Simulation summary

When SrSe (NaCl type, Fm-3m) at ambient pressure is measured, the smallest direct gap is 4.47 eV (single crystal, 2 K, direct gap at X point). rock-salt strontium selenide (under 4 GPa pressure) was studied in PBE+D3(BJ), where its calculated smallest valence-to-conduction band gap at the same k-point equals 2.574 eV.
Within PET-OMat-S (machine-learned potential), GaBAs2 (R3m, rhombohedral) (-1.5% [0001] uniaxial strain) is found to have a V/N of 19 Å³ per atom.